MgCdHgS3 (P3m1), Al substituting for Hg (site 2 of 2), 1 in 6 / HSE / calculated highest occupied to lowest unoccupied eigenvalue gap: 0.000 eV
Au-Ag compound Au$_2$Ag$_3$ (Immm) / WC / average DOS within approximately ±0.2 eV of the Fermi level: 0.264 states/eV per atom
ZnSnSbBi (R3m), (11-20) surface, 9.1 Å film / r²SCAN (remark: doubtful: the gap is so narrow that the bands may be crossed or inverted) / calculated lowest direct bandgap: 0.277 eV
SnGe$_6$STe$_6$ (Cm), O$_\text{i}^{×}$ defect, 42-atom supercell / GGA-PBEsol / calculated max. energy gap near E$_F$: 0.313 eV / calculated highest occupied to lowest unoccupied eigenvalue gap: 0.000 eV
Sn$_4$Si$_3$Ge$_5$ (Cm), Ga$_\text{Sn}$ defect (site 2 of 4), 6.25% Ga substitution / HSE / average DOS within approximately ±0.4 eV of the Fermi level: 0.083 states/eV per atom
yttrium iodide (YI$_3$) (R-3), freestanding sheet, 2L / r2SCAN+rVV10 / valence band maximum below the vacuum level: 6.88 eV
aluminum phosphide (AlP$_3$), film with its surfaces parallel to the (10-11) planes, ca. 10 Å thick / HISS (remark: doubtful: this k-mesh is coarse for a metal) / valence band maximum below the vacuum level: 5.15 eV
Zr2MoRh (Fm-3m), (110) surface, 4.6 Å film / PET-MAD-S 1.6 (machine-learned potential) / surface formation energy: 2.21 J m⁻²
titanium gallium carbide (Ti$_6$GaC) (R-3) / PET-OMat-S (machine-learned potential) (remark: without LO-TO splitting) / highest optical phonon frequency at Γ: 649 cm⁻¹
hafnium boride (Hf$_2$B$_3$) (Cmcm) / HSE (remark: doubtful: it includes the strain energy of another functional's geometry) / formation energy per atom: -0.96 eV/atom
beta-Nb$_2$C, (11-20) face, film thickness 8.1 Å / r2SCAN+SOC / E$_{vac}$ − E$_F$: 3.27 eV
yttrium bismuth sulfide (Y$_3$Bi$_2$S) (P-3m1), (10-10) face, film thickness 14.6 Å / r2SCAN+SOC / E$_{vac}$ − E$_F$: 3.34 eV